Calculated properties

crystal; space group; method; result
CaO6Te2Zn; C2/c, monoclinic; r²SCAN+rVV10 shifted to the HSE06 gap; "refractive index in the long-wavelength limit 1.87; electronic part of the relative permittivity (ε_el) 3.49; real refractive index (589 nm) 1.91; Δn(λ → ∞) 0.071; 589 nm birefringence 0.078; Abbe number (ν_d) 28"
TiNb5Ir2; P-4m2; DFT-r2SCAN; "11 component of the elastic stiffness tensor in Voigt notation 432 GPa; 12 component of the elastic stiffness tensor in Voigt notation 131 GPa; 13 component of the elastic stiffness tensor in Voigt notation 124 GPa; 33 component of the elastic stiffness tensor in Voigt notation 422 GPa; 44 component of the elastic stiffness tensor in Voigt notation 82.6 GPa; 66 component of the elastic stiffness tensor in Voigt notation 86.0 GPa"
SrYAuSe2S; Cmcm; DFT-r2SCAN; mean atomic volume 24 A^3/atom
Ba3O16P4Sb2; C2/c, monoclinic; DFT-r2SCAN; "principal component of the electric field gradient at the antimony site -34.3 ×10²¹ V/m²; (V_xx − V_yy)/V_zz at the Sb site 0.20; Sb quadrupolar coupling magnitude 450 MHz; highest zero-field quadrupole resonance frequency of the Sb nuclei 134 MHz"
AuI2K3; Immm, orthorhombic; r²SCAN+rVV10; "n(K 3p) per atom summed over filled states 6.0; occupied K 3p band centre relative to the VBM -12.55 eV; n(Au 5d) per atom summed over filled states 10; occupied Au 5d band centre relative to the VBM -0.95 eV; n(I 5p) per atom summed over filled states 5.7; occupied I 5p band centre relative to the VBM -0.97 eV"
GaMoNi14; P4/mmm, tetragonal; DFT-r2SCAN; mean atomic volume 11 A^3/atom
B36CLi3Si9; R3m, rhombohedral; DFT-r2SCAN; "principal component of the electric field gradient at the lithium site -0.07 ×10²¹ V/m²; (V_xx − V_yy)/V_zz at the Li site 0.84; Li quadrupolar coupling magnitude 0.067 MHz; highest zero-field quadrupole resonance frequency of the Li nuclei 0.037 MHz; principal component of the electric field gradient at the carbon site -1.18 ×10²¹ V/m²; (V_xx − V_yy)/V_zz at the C site 0.00"
F6InNaW; P-31c, trigonal; r²SCAN+U; "shortest W–F distance 1.98 Å; shortest Na–F distance 2.31 Å; shortest In–F distance 2.75 Å"
Ba2CaO8V2; R-3m, rhombohedral; DFT-r2SCAN; calculated energy band gap 4.2 eV
La6IrP2Se3; C2/m; r²SCAN+rVV10; mean atomic volume 28 A^3/atom
Cl6GaNaPa; P-31c, trigonal; r²SCAN+rVV10 shifted to the HSE06 gap; "ordinary refractive index at 589 nm 1.78; index of refraction along c at a wavelength of 589 nm 1.77"
Ag2BiAsS4; Imma; r²SCAN shifted to the HSE06 gap; "refractive index in the long-wavelength limit 4.07; electronic part of the relative permittivity (ε_el) 16.6; real refractive index (589 nm) 5.11; Δn(λ → ∞) 0.140; 589 nm birefringence 0.383; direct absorption onset at α = 1 μm⁻¹ 1.67 eV"